{"compound": "wurtzite zinc(II) oxide", "system": "P on the Zn site, defects of charge +3 at 1×10²⁰ cm⁻³, 300 K, single-mode relaxation time approximation, no scattering by free electrons or holes", "method": "r2SCAN + T-matrix and Boltzmann transport", "remark": "this method missed its lab check on dopants that give free carriers; the defect's scattering is probably a little low", "phonon frequency at 50% cumulative lattice thermal conductivity [THz]": 1.5, "phonon mean free path (MFP) at which cumulative κ reaches 50% of the total [nm]": 150}
{"compound": "amorphous InGaZnO4 with a low mass density of 5.53 g cm⁻³", "system": "In atom (neighbours O at 2.09, 2.10, 2.10, 2.12 and 2.15 Å; nearest metal Zn at 3.19 Å; 2.67 Å from the defect) at interstitial H (charge +1; as a hydroxyl; nearest metals Ga at 2.5 Å, In at 2.7 Å, In at 2.7 Å, In at 2.8 Å and Zn at 3.1 Å)", "method": "r²SCAN", "remark": "such values missed their lab check, which had only other elements; a learned potential made the glass", "¹¹⁵In C_Q [MHz]": 275, "quadrupolar asymmetry parameter ηQ": 0.21}
{"compound": "copper dialuminide", "space_group": "I4/mcm, tetragonal", "system": "Ge diffusion via vacancies, Al-site substitutional–vacancy pair, vacancy also on the Al site", "method": "RPBE on r2SCAN geometries", "remark": "not checked against measurements", "binding energy of the solute–vacancy pair (positive values mean binding) [eV]": 0.12}
{"compound": "(Mg, Si)-codoped GaN in the rocksalt structure (8.33% and 8.33% of cation sites, respectively)", "system": "0 GPa, Ga40Mg4Si4N48 quasirandom supercell, single configuration", "method": "DFT-LDA", "remark": "the same calculation in r2SCAN+rVV10 missed its lab check", "energy referenced to the wurtzite polymorph [meV per formula unit]": 730.0}
{"compound": "gas-phase reaction Mo((CH3)3CN)2Cl2 → Mo((CH3)3CN)(NH)Cl2 + CH3C(CH2)CH3", "method": "r2SCAN-D4//PBE0-D3(BJ)", "remark": "not checked against measurements", "enthalpy of reaction at 298 K [kJ/mol]": 104.1}
{"compound": "P21/c-phase Hf0.5Zr0.5O2 with an uncompensated oxygen-vacancy concentration of 1.56% of oxygen sites", "system": "coherent with the (111) plane of the polar phase at -2% biaxial strain, in its own most stable orientation, one SQS supercell (Hf16Zr16O63)", "method": "r2SCAN+rVV10", "remark": "not checked against measurements; the monoclinic phase is strongly distorted", "shortest edge length of the pseudo-cubic unit cell [Å]": 5.041, "middle pseudocubic lattice parameter [Å]": 5.157, "longest edge of the pseudocubic cell [Å]": 5.345}
{"compound": "polar orthorhombic (Pca21) Hf0.5Zr0.5O2 with Al on 12.5% of the cation sites, Ce on 6.25% of the cation sites and compensating vacancies on 3.12% of the O sites", "system": "stress-free, one quasi-random Hf13Zr13Al4Ce2O62 cell", "method": "r2SCAN+rVV10", "ECN(Al)": 5.2, "mean bond distance of Al to its bonded neighbours [Å]": 1.914, "ECN(Hf)": 6.4, "mean bond distance of Hf to its bonded neighbours [Å]": 2.117, "ECN(Zr)": 6.4, "mean bond distance of Zr to its bonded neighbours [Å]": 2.131}
{"compound": "amorphous form of In2O3", "system": "In atom (bonded to 6 O; 2.82 Å from the defect) at interstitial H (charge -1; as a hydroxyl; nearest metals In at 2.7 Å, In at 2.8 Å, In at 2.9 Å, In at 3.0 Å and In at 3.1 Å)", "method": "r²SCAN", "remark": "such values missed their lab check, which had only other elements; a learned potential made the glass; it may ionize in a larger cell; metals trap two of the electrons, and in HSE06 such forms are almost never as stable as charge +1", "¹¹⁵In C_Q [MHz]": -289, "quadrupolar asymmetry parameter ηQ": 0.55}
{"compound": "surface vacancy on fcc Ir(331)", "system": "unreconstructed surface", "method": "RPBE + transition-state theory with r2SCAN vibrations", "remark": "the same calculation in r2SCAN missed its lab check on pure metals' adatoms", "base-10 logarithm of the defect diffusion coefficient (cm²/s) parallel to [-110] at 300 °C": -17.3, "log10 of the surface-layer thickness–diffusivity product for mass transport (δD, cm^3 s^-1), 100 °C, along [-110]": -43.1, "log10 of the surface-layer thickness–diffusivity product for mass transport (δD, cm^3 s^-1), 300 °C, along [-110]": -31.4, "log10 of the surface-layer thickness–diffusivity product for mass transport (δD, cm^3 s^-1), 400 °C, along [-110]": -28.1}
{"compound": "fcc rhodium metal", "system": "Hf at a substitutional site", "method": "r²SCAN", "remark": "the same calculation in PBEsol missed its lab check", "V_rel [Å³]": 5.7, "rate of change of formation energy with (111) in-plane biaxial tensile strain [meV/%]": -146, "formation energy change per unit tensile strain under [100] uniaxial stress [meV/%]": -39}
{"compound": "gas-phase reaction Ti(C5Me5)H(OMe)2 → Ti(C5Me5)(OMe) + MeOH", "method": "CCSD(T)//PBE0-D3(BJ)", "remark": "not checked against measurements; the products need a change of spin", "single-step enthalpy barrier at 298 K [kJ/mol]": 225.3}
{"compound": "gas-phase reaction CoCl2(NH3) → CoCl2 + NH3", "method": "r2SCAN-D4//PBE0-D3(BJ)", "remark": "this method missed its lab check", "enthalpy of bond dissociation at 298 K [kJ/mol]": 104.1}
{"compound": "ruthenium aluminide", "space_group": "Pm-3m, cubic", "system": "isolated [100] wire in vacuum, 1.47 nm in diameter,, 38 atoms per unit cell, composition Al19Ru19", "method": "r²SCAN", "remark": "magnetic here, unlike the bulk, perhaps spuriously; functionals differ widely on its moments", "maximum atomic magnetic moment [Bohr magnetons]": 1.24, "minimum atomic magnetic moment m_min (negative when opposite to the largest moment) [Bohr magnetons]": -0.25, "signed sum of atomic magnetic moments in the 38-atom cell [Bohr magnetons]": 5.56}
{"compound": "cation–anion co-doped tetragonal HfO2 (P42/nmc) with Gd on 3.12% of cation sites and F on 1.56% of anion sites", "system": "0 GPa, Hf31GdO63F quasirandom supercell, single configuration", "method": "r2SCAN+rVV10", "ECN(F)": 3.0, "mean bond distance of F to its bonded neighbours [Å]": 2.230}
{"compound": "NH2/NH-terminated amorphous Si3N4 (4.3 NH2/nm², 4.3 NH/nm²)", "system": "reaction [C5H7O2]* + RuCp2 → C5H5* + [C5H7O2]Ru(C5H5) (RuCp2 = bis(cyclopentadienyl)ruthenium) at a full inhibitor layer of acetylacetone (enol) (bound by Hacac + NH2* → C5H7O2* + NH3; 3.4 per nm²), 1.16 nm² periodic slab, gas held at 10 Pa", "method": "transition-state theory on rev-vdW-DF2//r2SCAN+rVV10", "remark": "not checked against measurements; from a constrained structure, not a true saddle; its edge-sharing tetrahedra may be unusually reactive; one patch of a glass that a learned potential made; the final products' energy is unknown; the slab has a lower form; with estimated vibrations", "log10 of the net turnover frequency in s⁻¹ at 150 °C, neglecting competing reactions": -76.5, "log10 of the net turnover frequency in s⁻¹ at 250 °C, neglecting competing reactions": -62.0, "log10 of the net turnover frequency in s⁻¹ at 350 °C, neglecting competing reactions": -52.1}
{"compound": "Al/Ir-terminated IrAl(110) with adsorbed IrCl(CO)", "method": "rev-vdW-DF2", "net Bader charge of the adsorbate [e]": -1.21, "work function change upon adsorption at one adsorbate per 1.02 nm² [eV]": 0.32, "harmonic ν_max of the adsorbate [cm-1]": 1963}
{"compound": "gaseous OsH4", "system": "name: osmium tetrahydride", "method": "CCSD(T)//ωB97X-D3(BJ)", "remark": "not checked against measurements", "vertical IP [eV]": 9.20, "first adiabatic ionization energy [eV]": 8.45, "EA (vertical) [eV]": 0.58, "adiabatic electron affinity [eV]": 1.13, "vertical detachment energy of the anion [eV]": 1.60}
{"compound": "unmodified α-Al2O3(0001) surface", "system": "etch step Cl2(g) → Cl (on 1 Al) + Cl (on 1 O) (Cl2 breaking its Cl-Cl bond), surface area of 1.37 nm² per cell", "method": "RPBE//r2SCAN+rVV10", "remark": "not checked against measurements", "activation energy Ea, referenced to the adsorbed state [eV]": 0.61, "transition-state energy relative to the separated reactants [eV]": 0.37, "reverse barrier [eV]": 0.56}
{"compound": "clean monoclinic HfO2(-111) slab", "system": "C atom (in C9H24HfN3; bonded to 3 H and N; C-N 1.46 Å) of the adsorbed product of the step Hf(NEtMe)4 → Hf(NEtMe)3* + NEtMe*, adsorbed at a surface density of 0.76 × 10¹⁴ per cm²", "method": "PBEsol ΔSCF on r2SCAN+rVV10 geometries", "remark": "not checked against measurements; the product may have lower forms", "C 1s CLS (reference: C bound to 3 H and 1 N in gas-phase TEMAHf) [eV]": -0.27}
{"compound": "ordinary near-interfacial Si-Si bond in atomistic model 2 of SiO2 on a Si(001) substrate", "system": "1.9 Å into the Si from interface 1, total charge 0, reaction: Si-Si + H2O → Si-OH + H-Si", "method": "HSE", "remark": "one path at one site in one model; not checked against measurements", "initial-state energy relative to the isolated neutral site and gas-phase H2O [eV]": 0.06, "ETS − E(site⁰) − E(H2O, gas) [eV]": 1.85, "ΔEFS vs. neutral site + H2O(g) [eV]": -0.39}
{"compound": "4H-silicon carbide", "system": "Mn on the C site, lattice site of multiplicity 2 and Wyckoff letter a, bonded to 4 Si, bond lengths averaging 1.89 Å", "method": "HSE", "remark": "this method missed its lab check on levels", "emission linewidth at 300 K for electron capture by the +2 charge state [eV]": 0.47}
{"compound": "Si3H8* → SiH3SiH2* + SiH3* reaction on silicon-terminated IrSi(011) (axes b < a < c)", "method": "harmonic transition-state theory on r2SCAN+rVV10//rev-vdW-DF2", "remark": "the same calculation in rev-vdW-DF2 missed its lab check on barriers; it probably has a faster way to split; only an estimate, as no saddle converged", "log10(kf/s⁻¹) at 200 °C": 13.0, "log10(kf/s⁻¹) at 300 °C": 13.0, "log10(kf/s⁻¹) at 400 °C": 12.7, "log10 of the reaction probability per incident gas molecule at 300 °C": 0.0}
{"compound": "electron-impact ion-pair formation from gas-phase MoF2Cl giving MoF2⁺ and Cl⁻", "method": "B2GP-PLYP-D3(BJ)//ωB97X-D3(BJ)", "remark": "not checked against measurements", "thermodynamic threshold energy at 0 K [eV]": 9.40}
{"compound": "RuSi", "space_group": "Pm-3m", "system": "S trapped at a vacancy of Ru, S next to 6 Si and 2 Ru, including the vacancy's formation, S taken from S2 gas, removed Ru referred to the pure element", "method": "r2SCAN+rVV10 on rescaled r2SCAN geometries", "remark": "not checked against measurements", "solution energy E_sol excluding zero-point energy [eV]": 4.41, "solution energy including r2SCAN zero-point energy [eV]": 4.44}
{"compound": "amorphous In-Ga-Zn oxide (In:Ga:Zn = 3:1:2)", "system": "O atom (bonded to 3 In, 1 Ga and 1 Zn; to 2 In, 1 Ga and 1 Zn without the defect; 2.77 Å from the defect) at an O vacancy holding one H (charge -1; as H on metal; the missing O was bonded to 3 In; nearest metals In at 1.5 Å, In at 2.2 Å, Ga at 2.5 Å, In at 2.7 Å and In at 3.5 Å)", "method": "LAK on r2SCAN geometries", "remark": "such values missed their lab check; a learned potential made the glass; it may ionize in a larger cell; metals trap two of the electrons, and in HSE06 such forms are almost never as stable as charge +1; includes a lasting rearrangement of the glass", "¹⁷O quadrupolar coupling constant C_Q [MHz]": -3.07}
{"compound": "gas-phase dissociation Ir(MeCp)(CO) → Ir(MeCp) + CO", "method": "ωB97M-V//ωB97X-D3(BJ)", "remark": "not checked against measurements; far from the other functionals; a ground state's spin is unsure", "bond dissociation energy at 0 K [eV]": 2.82}
{"compound": "diamond cubic silicon", "system": "complex of Al at a substitutional site and a C interstitial, charge -1, atom: Al with 5 Si at 2.43 to 3.09 Å, part of the defect", "method": "r2SCAN ΔSCF", "remark": "such values missed their lab check, which had only other elements; one k-point can split like atoms by about 0.3 eV", "Al 2p core-level shift with respect to Al_Si in the -1 charge state [eV]": 0.78, "initial-state term of ΔEB(Al 2p) (reference: Al on the Si site, defect charge -1) [eV]": 0.82, "final-state contribution to the Al 2p core-level shift relative to Al on the Si site in charge state -1 [eV]": -0.04}
{"compound": "O_Ta in ε-TaN(10-11) (N termination, site depth 0.6 Å)", "system": "O moves off-site on relaxation", "method": "rev-vdW-DF2", "remark": "this method missed its lab check on pure metals; metastable, as the impurity lies over 1 eV lower away from the site", "O-for-Ta substitutional energy with μ(O) = E(H2O, gas) − E(H2, gas) and μ(Ta) = E(solid Ta) per atom [eV]": 1.20}
{"compound": "(010) face of ZrO2 in the monoclinic P21/c phase", "system": "with water at a chemical potential of -1.5 eV from a free molecule's energy at 0 K, lowest termination found", "method": "r2SCAN+rVV10", "remark": "not checked against measurements", "surface energy [J/m²]": 1.62, "water coverage [H2O per nm²]": 0}
{"compound": "Ru at the Cu(001)/TiN(001) coincidence interface", "system": "one solute per 0.83 nm² of interface, lattice-matched at 13:9 surface cells with a 33.7° twist, mismatch strain of 1.5% and 1.5% taken up by TiN", "method": "RPBE", "remark": "not checked against measurements; an idealized interface, with no sites tried inside the TiN", "segregation energy at the most stable site, relative to a substitutional site in bulk Cu (negative = favorable segregation) [eV]": -0.89}
{"compound": "interstitial Ga impurity in carbon-doped silicon oxide (SiCOH) with 2 CH3 per 3 Si", "system": "EF = Eg/2 above the VBM", "method": "HSE06 on r2SCAN geometries", "remark": "not checked against measurements; the glass is a bond-switching model", "lowest-energy charge state [e]": 1}
{"compound": "the gas-phase reaction SbH2F → SbH2 + F", "method": "ωB97M(2)//PBE0-D3(BJ)", "enthalpy of bond dissociation at 298 K [kJ/mol]": 422.9}